Calculations on Sb3Se2 in R-3m, #166 ((0001) biaxial strain, ε = -3.6%) with DFT-LDA (remark: doubtful) yield an energy relative to the unstrained cell of 14.44 meV/atom.

With EAM (force field), we obtain for the Fe-Co-Pd-Ni compound Fe2CoPd2Ni in P4mm, #99 a lowest optical phonon at the zone centre (negative if imaginary) of 87.28 cm⁻¹.

Calculations on GaGeSb in R-3m, #166 with DFT-LDA yield a volume of 26 Å³/atom.

Calculations on ZnZr4SiC2 in P-6m2, #187 with HSE (remark: doubtful: it includes the strain energy of another functional's geometry) yield an energy of formation of -0.8 eV/atom.

With r²SCAN, we obtain for the Sc-Ni-Pd compound Sc2NiPd in P4/mmm, #123 a lowest optical phonon at the zone centre (negative if imaginary) of 110.6 cm⁻¹.

With HSE, we obtain for Ruddlesden-Popper ZrBa2O4 (+1% strain applied along the [100] axis) a theoretical band gap of 4.5 eV.

With HSE, we obtain for Ga2Al5P7 in R3m (on the lattice of Ga2Al5As7) a theoretical smallest direct gap of 2.398 eV.

With r²SCAN, we obtain for β-NaFeO2-type zinc germanium nitride ((001)-plane biaxial strain: +2.25%, cell clamped out of plane) a mean distance to the nearest neighbour of 1.926 Å, a shortest distance from Ge to its first shell of neighbours of 1.874 Å and a longest distance from Ge to its first shell of neighbours of 1.892 Å.